{"formula": "Ho₃Co₃As₅", "sg": "C2/m, #12", "xc": "DFT-PBE", "formation energy per atom [eV/atom]": -0.67}
{"formula": "TiSnSe₄", "sg": "P2/m, #10", "xc": "PBE+D3(BJ)", "formation energy per atom [eV/atom]": -0.68}
{"formula": "FeCoNi₂", "sg": "Pmma, #51", "xc": "DFT-PBEsol", "formation energy per atom [eV/atom]": -0.06}
{"formula": "ordered Ge₀.₅Si₂.₅N₄", "sg": "I4̄, #82", "xc": "PET-OMat-S (machine-learned potential)", "formation energy per atom [eV/atom]": -0.89}
{"formula": "Ta₃C₂", "sg": "P6₃/mmc, #194", "xc": "PET-MAD-S 1.6 (machine-learned potential)", "formation energy per atom [eV/atom]": -0.44}
{"formula": "Fe₂RhCo", "sg": "Cmmm, #65", "xc": "DFT-PBEsol", "formation energy per atom [eV/atom]": 0.01}
{"formula": "CuPt-ordered GaAlAs2", "sg": "R3m", "xc": "PBE+D3(BJ)", "formation energy per atom [eV/atom]": -0.36}
{"formula": "Ta₂WC₃", "sg": "C2/m, #12", "xc": "r2SCAN+SOC", "remark": "doubtful: it includes the strain energy of another functional's geometry", "formation energy per atom [eV/atom]": -0.40}
{"formula": "AuIn₃", "sg": "Pm3̄n, #223", "xc": "optB88-vdW", "formation energy per atom [eV/atom]": 0.00}
{"formula": "Au₂BiSbS₄", "sg": "Cc, #9", "xc": "PBE+D4", "remark": "doubtful: it includes the strain energy of another functional's geometry", "formation energy per atom [eV/atom]": -0.12}
{"formula": "cubic CsPbBr₃", "xc": "PBEsol+D3(BJ)", "formation energy per atom [eV/atom]": -1.63}
{"formula": "CsNbO₃", "sg": "R3m, #160", "xc": "MACE-MPA-0 (machine-learned potential)", "formation energy per atom [eV/atom]": -2.41}
{"formula": "InScO₃", "sg": "P6₃/mmc, #194", "xc": "MACE-MPA-0 (machine-learned potential)", "formation energy per atom [eV/atom]": -2.66}
{"formula": "ordered Cd₀.₆Hg₀.₂Zn₀.₂Se", "sg": "Cm, #8", "case": "Cm atomic arrangement with 67% mixed pairs", "xc": "DFT-PBEsol", "formation energy per atom [eV/atom]": -0.51}
{"formula": "ordered InGa₀.₅Al₀.₅O₃", "sg": "P6̄m2, #187", "xc": "DFT-PBE", "formation energy per atom [eV/atom]": -1.99}
{"formula": "Hg4Se3Te", "sg": "Cm", "xc": "DFT-PBE", "remark": "doubtful: it includes the strain energy of another functional's geometry", "formation energy per atom [eV/atom]": -0.18}
{"formula": "CaTiGa₄", "sg": "P6/mmm, #191", "xc": "DFT-PBE", "remark": "doubtful: it includes the strain energy of another functional's geometry", "formation energy per atom [eV/atom]": -0.31}
{"formula": "Co₄InBi", "sg": "P6̄m2, #187", "xc": "SevenNet-0 (machine-learned potential)", "formation energy per atom [eV/atom]": 0.34}
{"formula": "Al₄PN₃", "sg": "P4̄3m, #215", "xc": "DFT (LDA)", "formation energy per atom [eV/atom]": -1.13}
{"formula": "HfNb3O8", "sg": "P-42m", "xc": "DFT-PBEsol", "formation energy per atom [eV/atom]": -2.68}
{"formula": "AuAg₂Cl₃", "sg": "Cmcm, #63", "xc": "DFT-PBEsol", "formation energy per atom [eV/atom]": -0.28}
{"formula": "Ta3Nb3Pb2", "sg": "R32", "xc": "DFT-PBEsol", "formation energy per atom [eV/atom]": 0.15}
{"formula": "ordered Ga₀.₇₅Al₀.₂₅Sb₀.₂₅As₀.₇₅", "sg": "Pm, #6", "xc": "DFT (LDA)", "remark": "doubtful: it includes the strain energy of another functional's geometry", "formation energy per atom [eV/atom]": -0.27}
{"formula": "Ti₃Ta₅C₄", "sg": "P3m1, #156", "xc": "PET-OMat-S (machine-learned potential)", "formation energy per atom [eV/atom]": -0.55}